formula  symmetry  system  functional  remark  p-orbital spin population in the atom's PAW sphere [electrons]
corundum (Al2O3)  -  Ni substitutional on Al, charge -1, spin 1, about C3 symmetry, nucleus: O with 3 Al at 1.81 to 1.92 Å and 1 Ni at 1.98 Å, 1.98 Å from the atom with the most spin, mean of 6 alike  HSE06  -  0.037
HfO2  Pca21  complex formed by a Ta substitutional on Hf and H at an interstitial site, charge -3, spin 1/2, about C1 symmetry, nucleus: O with 3 Hf at 2.03 to 2.13 Å, 3.26 Å from the atom with the most spin  HSE06  the electron may be partly the host's own  0.008